{"compound": "Ru(cymene)(chd) adsorbed on Ru(10-15) precovered with 0.6 cymene per nm²", "system": "1.69 nm² cell, chd: 1,3-cyclohexadiene, cymene: p-cymene", "method": "rev-vdW-DF2", "remark": "this method missed its lab check on clean surfaces; an adsorbate's ring lies on the surface, and has nearly left its metal; it may split as it lands; the search may have missed a lower arrangement of the layer", "adsorption energy (negative if bound) [eV]": -5.15, "change in adsorption energy from the clean surface (positive if weaker) [eV]": 0.52}